Calculated properties

HSE06+BSE gives GaSiO3 [P-31m] (+2.25% shear strain between [0001] and [11-20]) a refractive index at λ = 589 nm from the Bethe–Salpeter equation of 1.939.

PBEsol gives rhombohedral RaSrSTe [R3m] (+1% uniaxial strain along [0001]) a strain energy of 0.457 meV atom⁻¹ and a uniaxial stress (tension positive) of 0.426 GPa.

PBEsol gives rhombohedral LaC3O6H3 [R3m] (remark: without LO-TO splitting) a highest Γ-point phonon frequency of 2910 1/cm.

SevenNet-l3i5 (machine-learned potential) gives orthorhombic NiAl2 [Cmmm] a softest optical mode frequency at q = 0 (negative if unstable) of 71.37 1/cm.

PBEsol predicts that monoclinic Rb4H4TeS3 [Cm] has a cell volume per atom of 24.6 A^3/atom.

PBEsol predicts that β-MoGe2 [I4/mmm] (-1.2% uniaxial strain along [100]) (remark: without LO-TO splitting) has a highest Γ-point phonon frequency of 265 1/cm.

HSE06 predicts that trigonal Sc3Te2Se [P-3m1] (-3% uniaxial strain along [0001]) has an average DOS within approximately ±0.2 eV of the Fermi level of 0.547 states/eV per atom, a strain energy of 4.058 meV atom⁻¹ and a uniaxial stress (tension positive) of -1.920 GPa.

MACE-MPA-0 (machine-learned potential) predicts that tetragonal ordered Si0.5Ge0.5 [P-4m2] (+2% uniaxial strain along [100]) has a strain energy of 3.122 meV atom⁻¹ and a uniaxial stress (tension positive) of 2.277 GPa.